Calculated properties

crystal, case, functional, remark, desorption energy (E_des) [eV]
otherwise H-covered 3C-SiC(001)-2×1, "reaction CH3* → CH3(g) (desorption of a radical) at a surface Si atom, a neighbouring Si bears H, 1.52 nm² cell", ωB97M-V//r²SCAN+rVV10, not checked against measurements, 3.83